Simulation summary

Crystal & System & Theory & Remark & Quadrupole coupling C_Q of ²H [MHz] & Field-gradient asymmetry η \\
\hline
amorphous In-Zn mixed oxide with a molar In-to-Zn ratio of 1:3 & H atom (neighbours In at 1.76 Å (which has 4 O); nearest O at 2.56 and 2.76 Å) at interstitial H (charge -1; as H on metal; nearest metals In at 1.8 Å, Zn at 2.5 Å, Zn at 2.6 Å, Zn at 2.7 Å and Zn at 3.2 Å) & HSE06 on r²SCAN geometries & such values missed their lab check, which had only other elements; a learned potential made the glass; usually not the lowest form at this charge & 0.055 & 0.13 \\
amorphous In-Ga-Zn-O (In:Ga:Zn = 5:1:6) & H atom (of a hydroxyl; nearest O at 0.991 and 1.80 Å; its O has Zn at 1.96 Å (which has 4 O), Ga at 2.15 Å (5 O), In at 2.31 Å (5 O)) at interstitial H (charge -1; as a hydroxyl; nearest metals Ga at 2.4 Å, In at 2.5 Å, Ga at 2.5 Å, Zn at 2.6 Å and Zn at 2.6 Å) & r²SCAN & such values missed their lab check, which had only other elements; a learned potential made the glass; it may ionize in a larger cell; metals trap two of the electrons, and in HSE06 such forms are almost never as stable as charge +1; includes a lasting rearrangement of the glass & 0.218 & 0.04 \\
amorphous In-Ga-Zn-O (In:Ga:Zn = 1:1:2) & H atom (of a hydroxyl; nearest O at 0.966 and 2.97 Å; its O has Zn at 2.04 Å (which has 4 O), Zn at 2.07 Å (4 O), In at 2.36 Å (5 O)) at an O vacancy holding two H (charge +2; as one H on metal and a hydroxyl; the missing O was bonded to 1 In, 1 Ga and 2 Zn; nearest metals Zn at 2.0 Å, Zn at 2.0 Å, In at 2.2 Å, Ga at 2.4 Å and Zn at 3.4 Å) & LAK on r²SCAN geometries & such values missed their lab check, which had only other elements; a learned potential made the glass & 0.308 & 0.01 \\
amorphous Ga-Zn mixed oxide with a molar Ga-to-Zn ratio of 5:1 & H atom (of a hydroxyl; nearest O at 0.988 and 1.72 Å; its O has Ga at 1.92 Å (which has 5 O), Ga at 1.94 Å (4 O)) at an O vacancy holding two H (charge +2; as one H on metal and a hydroxyl; the missing O was bonded to 3 Ga; nearest metals Ga at 1.9 Å, Ga at 2.0 Å, Ga at 2.1 Å, Zn at 3.0 Å and Ga at 3.1 Å) & r²SCAN & such values missed their lab check, which had only other elements; a learned potential made the glass & 0.220 & 0.11 \\
amorphous Ga-Zn mixed oxide with a molar Ga-to-Zn ratio of 1:1 & H atom (neighbours Ga at 1.66 Å (which has 3 O), Ga at 1.92 Å (4 O), Zn at 2.21 Å (4 O); nearest O at 2.39 and 2.45 Å) at an O vacancy holding one H (charge +1; as H on metal; the missing O was bonded to 2 Ga and 1 Zn; nearest metals Ga at 1.8 Å, Ga at 1.9 Å, Zn at 2.6 Å, Zn at 2.9 Å and Ga at 3.3 Å) & r²SCAN & such values missed their lab check, which had only other elements; a learned potential made the glass & 0.076 & 0.14 \\
amorphous In-Ga-Zn oxide (In:Ga:Zn = 1:3:6) & H atom (neighbours Ga at 1.60 Å (which has 3 O), Zn at 1.93 Å (3 O); nearest O at 2.55 and 2.61 Å) at an O vacancy holding two H (charge 0; as two H on metals; the missing O was bonded to 2 Ga and 1 Zn; nearest metals Ga at 1.8 Å, Ga at 1.9 Å, Zn at 2.5 Å, Ga at 2.6 Å and Zn at 3.2 Å) & LAK on r²SCAN geometries & such values missed their lab check, which had only other elements; a learned potential made the glass & 0.065 & 0.32 \\
amorphous In-Ga-Zn oxide (In:Ga:Zn = 1:4:1) & H atom (neighbours Ga at 1.76 Å (which has 3 O), Ga at 1.77 Å (3 O); nearest O at 2.67 and 2.69 Å) at an O vacancy holding one H (charge +1; as H on metal; the missing O was bonded to 3 Ga; nearest metals Ga at 1.8 Å, Ga at 2.0 Å, Ga at 2.5 Å, Ga at 3.4 Å and In at 3.6 Å) & r²SCAN & such values missed their lab check, which had only other elements; a learned potential made the glass & 0.057 & 0.42 \\
amorphous In-Ga mixed oxide with a molar In-to-Ga ratio of 2:1 & H atom (of a hydroxyl; nearest O at 0.978 and 2.09 Å; its O has In at 2.11 Å (which has 5 O), Ga at 2.18 Å (5 O), In at 2.29 Å (5 O)) at interstitial H (charge -1; as a hydroxyl; nearest metals Ga at 2.5 Å, In at 2.6 Å, In at 2.7 Å, Ga at 2.8 Å and In at 3.5 Å) & LAK on r²SCAN geometries & such values missed their lab check, which had only other elements; a learned potential made the glass; it may ionize in a larger cell; metals trap two of the electrons, and in HSE06 such forms are almost never as stable as charge +1 & 0.256 & 0.05 \\